Computed values

crystal; functional; calculated band gap [eV]
alpha-Zn₃P₂O₈; r2SCAN; 4.21